Computed values

Calculations on an Au dopant on a Ga site in cubic AlAs8Ga7 (F-43m, #216) (an ordered alloy, on the 4a site with 4 As neighbours at a mean 2.46 Å) with r2SCAN (remark: this charge state isn't settled) yield a nearest-neighbour distance d_NN of Au (neighbour: As), charge 0 of 2.48 angstrom and an Au displacement from the ideal lattice site, charge state 0 of 0.06 angstrom.
Calculations on an Au dopant on an In site in cubic Al3As4In (P-43m, #215) (an ordered alloy) with HSE06 yield a nearest-neighbour distance d_NN of Au (neighbour: As), charge +1 of 2.48 angstrom, an Au displacement from the ideal lattice site, charge state +1 of 0.17 angstrom, a nearest-neighbour distance d_NN of Au (neighbour: As), charge 0 of 2.52 angstrom, an Au displacement from the ideal lattice site, charge state 0 of 0.00 angstrom, a nearest-neighbour distance d_NN of Au (neighbour: As), charge -1 of 2.53 angstrom and an Au displacement from the ideal lattice site, charge state -1 of 0.01 angstrom.